[r2SCAN+rVV10 shifted to the HSE06 gap] C10H10O6 (P-1): zero-frequency electronic refractive index = 1.72, electronic dielectric constant = 2.96, optical constant n at 589 nm = 1.75, long-wavelength birefringence = 0.345, birefringence value (Δn) at λ = 589 nm = 0.376, νd = 28
[r2SCAN+rVV10] Y4MgS2 (Cmcm): plasma frequency ωp = 2.20 eV, Fermi velocity vF (rms) = 2.75 ×10⁵ m/s, bulk resistivity × electron mean free path = 30.5 ×10⁻¹⁶ Ω m², lowest plasma frequency ωp = 1.56 eV, maximum plasma frequency = 2.81 eV, ρλ along the most favorable axis = 20.0 ×10⁻¹⁶ Ω m²
[HSE] orthorhombic La2AgBiS5 (Pnma): calculated minimum direct energy gap = 1.93 eV, calculated band gap with SOC = 1.69 eV, calculated Eg^dir (with SOC) = 1.75 eV
[r²SCAN] RhB (P63/mmc): plasma frequency ωp = 4.84 eV, Fermi velocity vF (rms) = 8.43 ×10⁵ m/s, bulk resistivity × electron mean free path = 18.2 ×10⁻¹⁶ Ω m², lowest plasma frequency ωp = 4.62 eV, maximum plasma frequency = 5.27 eV, ρλ along the most favorable axis = 13.1 ×10⁻¹⁶ Ω m²
[r²SCAN] tetragonal La2YIn3 (P4/mmm): width of the photon-energy range with hyperbolic dispersion = 0.00 eV, avg. Im ε_inter for λ from 800 to 2500 nm = 39
[r2SCAN+rVV10] monoclinic Cs4CuAgAs2 (C2/m): second-order elastic constant C46 = 0.0 GPa
[r²SCAN] monoclinic Sr3Pt2Ga4 (C2/m): V/N = 24.6 Å3/atom
[r²SCAN] orthorhombic MgAu2Ga3 (Immm): zz component of the Mg electric-field-gradient tensor in its principal axis system = 1.22 ×10²¹ V/m², electric field gradient asymmetry η at the magnesium nucleus = 0.34, Mg quadrupolar coupling constant CQ (absolute value) = 5.86 MHz, Mg NQR frequency ν_NQR (highest line) = 1.72 MHz